Simulation summary

Calculations on the recoil ejection of Ti from the surface of initially bare TiN(100), with N replaced by 3 F at 1.4 per nm² (kick along the outward normal to the Ti atom, which has 4 Ti-N and 1 Ti-F bonds to the surface and lies 2.04 Å below the highest atom, 0.71 nm² cell at 0 K, one trajectory after a recoil of 9.235 eV) with r2SCAN molecular dynamics yield a local moment μ_Ti (within atomic spheres, t = 87.82 fs) of 2.36 Bohr magnetons, a local moment μ_Ti (within atomic spheres, t = 107.47 fs) of 2.37 Bohr magnetons, a local moment μ_Ti (within atomic spheres, t = 132.73 fs) of 2.44 Bohr magnetons and a local moment μ_Ti (within atomic spheres, t = 160.8 fs) of 2.45 Bohr magnetons.